Calculated properties

Q: What does HSE06+BSE give for yttrium orthoaluminate (YAlO₃) (R-3, #148)?
A: The binding energy E_bind of the lowest momentum-direct exciton is 0.799 eV, the energy of the first bright exciton is 5.706 eV and the index of refraction at 589 nm (excitons included) is 2.023.
In experiments on YAlO3 (perovskite), the refractive index is 1.94 (emission peak 347 nm).

Task: estimate the PET-OMAD-S (machine-learned potential) result for SnSi₃ (P3m1, #156) (at 2 GPa).
Answer: cell volume per atom 22.6 Å^3/atom

Q: What does PBEsol give for Mg₂GeSiP₄ (I-4, #82) (remark: without LO-TO splitting)?
A: The highest optical phonon frequency at Γ is 469 cm^-1.

Q: What does PET-OMat-S (machine-learned potential) give for aluminum monotelluride (AlTe) (P6₃/mmc, #194) (remark: doubtful: it includes the strain energy of another functional's geometry)?
A: The ΔE relative to R3m is 206.6 meV per atom.